{"formula": "K3SeF", "sg": "Pm-3m", "case": "on the lattice of K3TeF", "xc": "WC", "m_e* [m₀]": 0.29}
{"formula": "ordered Cs₁.₅Rb₀.₅Se", "sg": "P4̄m2, No. 115", "xc": "HSE06", "m_e* [m₀]": 0.34}
{"formula": "Ag₂SiS₃", "sg": "P2₁/c, No. 14", "case": "+3% biaxial strain in the (001) plane, other dimensions held", "xc": "PBEsol", "m_e* [m₀]": 0.24}
{"formula": "MgTa₂S₄", "sg": "Pnnm, No. 58", "xc": "r2SCAN", "remark": "doubtful", "m_e* [m₀]": 0.52}
{"formula": "CdMg₂ZnS₄", "sg": "P3m1, No. 156", "xc": "HSE06", "m_e* [m₀]": 0.24}
{"formula": "C₆H₄ClN₃", "sg": "Fdd2, No. 43", "xc": "HSE06+D3(BJ)", "m_e* [m₀]": 3.16}
{"formula": "La₂SSe₂", "sg": "C2/m, No. 12", "xc": "r2SCAN", "remark": "doubtful", "m_e* [m₀]": 0.64}
{"formula": "BaSrSn₄O₆", "sg": "Amm2, No. 38", "xc": "rSCAN", "m_e* [m₀]": 0.22}
{"formula": "RbNaZnO2", "sg": "C2/c", "xc": "r2SCAN", "m_e* [m₀]": 0.34}
{"formula": "tetragonal SrHfO3", "sg": "I4/mcm", "case": "+1.5% uniaxial strain along [110]", "xc": "SCAN+rVV10", "m_e* [m₀]": 0.60}
{"formula": "Mg₁₀SeSTe₈", "sg": "C222, No. 21", "xc": "r2SCAN", "m_e* [m₀]": 0.26}
{"formula": "Y₂SiWO₈", "sg": "I4̄, No. 82", "xc": "PBEsol", "m_e* [m₀]": 2.05}
{"formula": "ThRhAs", "sg": "F4̄3m, No. 216", "xc": "TASK", "remark": "doubtful", "m_e* [m₀]": 0.34}
{"formula": "LiCdCl₃", "sg": "C2/m, No. 12", "xc": "rev-vdW-DF2", "m_e* [m₀]": 0.48}
{"formula": "W₃S₂Se₂Te₂", "sg": "P3m1, No. 156", "case": "at 1 GPa", "xc": "r²SCAN+D3(BJ)", "m_e* [m₀]": 0.59}
{"formula": "AuInS₂", "sg": "P4₂/m, No. 84", "xc": "PBEsol", "remark": "doubtful: it relaxed to a cell whose proportions differ from the given one's by over 8%", "m_e* [m₀]": 0.90}
{"formula": "TaNbI6Br2", "sg": "C2", "case": "+1.5% uniaxial strain along [010]", "xc": "SG4", "m_e* [m₀]": 1.76}
{"formula": "ordered Mg₀.₅Zn₀.₅Se", "sg": "Pmc2₁, No. 26", "xc": "rSCAN", "m_e* [m₀]": 0.17}
{"formula": "alpha-V₂O₅", "sg": "Pmmn, No. 59", "case": "+1.5% shear strain between [001] and [010]", "xc": "LDA", "m_e* [m₀]": 2.53}
{"formula": "C₁₀H₉BrClNO₂", "sg": "P2₁, No. 4", "case": "at 4 GPa", "xc": "r²SCAN+D3(BJ)", "m_e* [m₀]": 2.45}
{"formula": "C₂N₂O₆S₂", "sg": "C2/c, No. 15", "xc": "r²SCAN+D3(BJ)", "remark": "doubtful", "m_e* [m₀]": 4.39}
{"formula": "α′-Ga₂S₃", "sg": "Cc, No. 9", "case": "+1.2% biaxial strain in the (001) plane", "xc": "r2SCAN", "m_e* [m₀]": 0.29}
{"formula": "ordered Ga₀.₆₂₅Al₀.₃₇₅Sb", "sg": "R3m, No. 160", "xc": "PBEsol", "remark": "doubtful: the gap is so narrow that the bands may be inverted", "m_e* [m₀]": 0.03}
{"formula": "AlGaS2Se", "sg": "Cmc21", "case": "-1.6% biaxial strain in the (010) plane", "xc": "vdW-DF-cx", "m_e* [m₀]": 0.51}
{"formula": "InAl5P2As4", "sg": "P3m1", "case": "at 1 GPa", "xc": "PBEsol", "m_e* [m₀]": 0.34}
{"formula": "Li2SiTeO6", "sg": "R3", "xc": "mBEEF", "m_e* [m₀]": 0.72}
{"formula": "MgPb₂I₆", "sg": "C2/m, No. 12", "xc": "MS-PBEl", "m_e* [m₀]": 0.48}
{"formula": "Ca₃SeTe₂", "sg": "P3̄m1, No. 164", "case": "on the lattice of Ca3STe2", "xc": "HSE06", "m_e* [m₀]": 0.34}
{"formula": "Sn₃PtS₇Te", "sg": "R3m, No. 160", "case": "+3% uniaxial strain along [0001], other dimensions held", "xc": "vdW-DF-C09", "remark": "doubtful", "m_e* [m₀]": 0.69}
{"formula": "Cd2Pb4I11Br", "sg": "Pm", "xc": "rVV10", "remark": "doubtful", "m_e* [m₀]": 0.67}
{"formula": "Sc3SbIn2F14", "sg": "Imm2", "case": "at 15 GPa", "xc": "PBEsol", "m_e* [m₀]": 2.69}
{"formula": "K2AcBiTe4", "sg": "P2/m", "xc": "r²SCAN-L", "remark": "doubtful", "m_e* [m₀]": 0.28}